DFT results

formula; space group; case; theory; on-site IFC of N (softest axis) [eV/Å²]; on-site force constant of N along the intermediate principal axis [eV/Å²]; on-site force constant of N along the stiffest direction [eV/Å²]
wurtzite BeO; #186; N substitutional on O (N_O), neutral charge state with 1 unpaired electron; HSE; 15.6; 22.4; 22.4
monoclinic Ga2O3; -; N substitutional on O (N_O), charge state -1, on the threefold O site next to two tetrahedrally coordinated Ga atoms; r²SCAN; 4.2; 33.2; 35.0